amorphous oxide with a metal composition of In:Ga:Zn = 3:2:1, O atom (bonded to 2 In and 1 Ga; 2.73 Å from the defect) at an O vacancy (charge +2; the missing O was bonded to 4 In; nearest metals In at 2.3 Å, In at 2.4 Å, In at 2.6 Å, In at 2.7 Å and Ga at 3.3 Å)
functional: r2SCAN meta-GGA
remark: not checked against measurements; a learned potential made the glass; the structure isn't a minimum in HSE06; without the cell's charged background, about 0.2 eV higher per unit of positive charge; with the core hole its sign may differ
initial-state contribution to the O 1s binding energy shift from the average over O atoms in the defect-free film: 0.34 eV
O 1s binding energy shift without final-state effects, relative to the same atom in the absence of the defect: 0.26 eV

amorphous InGaZnO4 (cooled at 3 K/ps), O atom (neighbours Ga at 1.86 Å (which has 4 O), Ga at 1.86 Å (5 O), Zn at 1.93 Å (4 O)), defect-free, quenched sample 6, 1 eV broadening, energy scale calibrated to ZnO's measured peak
functional: r2SCAN with half a core hole
remark: not checked against measurements; a learned potential made the glass
X-ray absorption cross-section σ at O K-edge peak 1 of 3: 1.16 Mb
cross section at the 2nd of 3 maxima in the O K-edge NEXAFS: 1.33 Mb
O K-edge XANES peak cross-section (peak 3 of 3): 0.70 Mb

HCl on Co/Si-terminated CoSi(100) with 15.4 preadsorbed H atoms/nm², 1.17 nm² of surface per periodic cell
functional: RPBE//rev-vdW-DF2
remark: the same calculation in rev-vdW-DF2 missed its lab check on clean surfaces; it binds differently on the clean surface
change in adsorption energy relative to the clean surface (positive = weaker binding): 0.07 eV

oxygen vacancy (V_O) close to the interface of indium-terminated InP(001) with Al$_2$O$_3$, 3.3 Å into the amorphous Al2O3 from interface 2, the lower cation-terminated (001) face of InP against Al2O3, at a site bonded to 3 Al
functional: HISS
remark: one site in one model; shallow levels aren't counted; a nearby site is lower; a lower state of another sort isn't counted; includes a wider rearrangement of the stack; a lower structure may be missing
stable charge state across the InP band gap: 2 e

reaction Pt(CO)$_3$(g) → Pt(CO)$_2$(g) + CO(g)
functional: CCSD(T)//ωB97X-D3(BJ)
remark: not checked against measurements
bond dissociation energy at 0 K: 0.79 eV

aq. reaction producing H$_2$SO$_4$ + GeH(OH)(SiH$_3$)$_2$ from S(O)$_2$(OH)(OOH) + GeH$_2$(SiH$_3$)$_2$, 1 mol dm⁻³ in pure water, undissociated forms, no explicit solvent
functional: ωB97M-V/C-PCM//B3LYP-D4
remark: checked against only a few measurements
Gibbs free energy change for the reaction at 25 °C: -360.6 kJ/mol

ZrO$_2$:(La,Nb) in the polar Pca2₁ phase, on 6.25% and 6.25% of cation sites respectively, (001) film, -2% biaxial strain, Zr$_{28}$La$_2$Nb$_2$O$_{64}$ SQS cell, homogeneous polarization switching with polar and spacer layers interchanged
functional: r2SCAN meta-GGA
remark: not checked against measurements
ferroelectric switching barrier: 28.8 meV per formula unit
energy offset of the reversed-polarization state from the starting state, without dopant migration: -3.1 meV per formula unit
P$_s$ along c (ΔP/2): 56.3 μC/cm2

Ga$_3$AlP$_4$ (P$\bar{4}$3m), B$_{\mathrm{P}}$ center, ordered alloy
functional: DD-RSH-CAM
transition level ε(2−/−) measured from the VBM: 0.87 eV
transition level ε(2−/−) measured down from the CBM: 1.50 eV

Ge$_4$SeS$_3$ (P$\bar{1}$), B$_{\mathrm{i}}$ center, ordered alloy
functional: HSE06 hybrid DFT
remark: this charge state isn't settled
distance between B and its nearest neighbor S in the +3 charge state: 1.91 angstrom
distance between B and its nearest neighbor S in the +1 charge state: 1.90 angstrom
distance between B and its nearest neighbor S in the -1 charge state: 1.91 angstrom
distance between B and its nearest neighbor S in the -2 charge state: 1.80 angstrom
distance between B and its nearest neighbor S in the -3 charge state: 1.83 angstrom

sapphire (Al$_2$O$_3$), nearest-neighbor Zn$_{\mathrm{Al}}$–Si$_{\mathrm{Al}}$ pair, lowest-energy structure taken separately for each charge
functional: DD-r2SCAN
remark: the supercell may bias an open shell's anisotropy; not checked against measurements
gradient of formation energy against tensile biaxial strain, (001) plane, charge +1, p-type limit (E$_F$ at VBM): 50 meV/%
minimum ∂E$_{form}$/∂ε over orientations, uniaxial tension along [100] with lateral relaxation, charge state +1, Fermi level at E$_v$: -11 meV/%
max. dE_f/dε over orientations (uniaxial stress ∥ [100], tensile ε > 0, q = +1, E$_F$ = E$_{VBM}$): 43 meV/%

alpha-quartz GeO$_2$ (P3$_1$21), nearest-neighbor H$_{\mathrm{i}}$–N$_{\mathrm{O}}$ pair, charge +1, spin 1/2, about C1 symmetry, nucleus: O with 2 Ge at 1.74 to 1.75 Å, 3.16 Å from the atom with the most spin
functional: HSE06 hybrid DFT
¹⁷O HFC principal value A$_{ii}$ (lowest in magnitude): 0.89 MHz
intermediate-magnitude principal value of the ¹⁷O hyperfine tensor: 0.93 MHz
largest-magnitude principal value of the ¹⁷O hyperfine tensor: -6.13 MHz
core-polarization contribution to the ¹⁷O isotropic hyperfine coupling constant: 1.73 MHz

reactant complex (RC) for the insertion reaction SiH$_2$Cl$_2$ + GeH$_2$ → GeH$_3$SiHCl$_2$ in the gas phase, multiplicity = 1
functional: ωB97X-D3(BJ)
d(Si–H) for the bond broken by the reaction: 1.47 angstrom
Mayer bond order (MBO) of the Si–H bond cleaved during the reaction: 0.95
r_Si–Ge (bond formed during the reaction): 3.41 angstrom
MBO(Si–Ge) for the bond formed during the reaction: 0.09
r_Ge–H (bond formed during the reaction): 3.42 angstrom
MBO(Ge–H) for the bond formed during the reaction: 0.00